According to LDA on r2SCAN+rVV10 geometries, a free-standing HfO2 slab (parent phase: cubic Fm-3m, orientation: (111), cation layers: 5) (2 O replaced by NH on each surface per 44 Å² cell) (remark: not checked against measurements) has a bulk energy of the parent phase with respect to monoclinic P21/c bulk of 166.0 meV per cation.
At the HSE06 on r2SCAN+rVV10 geometries level, a free-standing ZrO2 slab (parent phase: cubic Fm-3m, orientation: (100), cation layers: 6) (surface loading of 2 H2O for every 26 Å² of each face) (remark: not checked against measurements) shows a bulk energy of the parent phase with respect to monoclinic P21/c bulk of 169.9 meV per cation.